Tl2Re3S6 (space group C2/c) | r²SCAN shifted to the HSE06 gap | theoretical offset of the absorption onset above the band gap: 0.22 eV | direct absorption onset at α = 10 μm⁻¹: 2.38 eV | α<sub>dir</sub>(589 nm): 1.2 per μm | photovoltaic efficiency limit of a 0.5 μm film from direct optical transitions: 18.4 %